Computed values

1. Mo(111) with subsurface interstitial F, weakest-bound F at 9.7 atoms/nm² (5/cell), most stable site at 2.15–4.3 Å depth, others still adsorbed: rev-vdW-DF2 (remark: metastable, as a structure with another adatom moved lies lower) largest displacement of a host atom (in the cell, from all its F atoms together) 0.49 Å, strain energy of the host lattice (in the cell, from all its F atoms together) 2.63 eV
2. the transition state for diffusion of O into the Si-terminated C49-TiSi2(021) surface, axes a < c < b, the most weakly bound atom of an adsorbed layer of 4.9 O atoms/nm² (4 per cell), with the others left on the surface, between its most stable site on the surface and that up to 2.37 Å deep: rev-vdW-DF2 (remark: the real surface would probably be partly covered by its own adatoms) largest displacement of a host atom (in the cell, from all its O atoms together) 1.09 Å, strain energy of the host lattice (in the cell, from all its O atoms together) 3.55 eV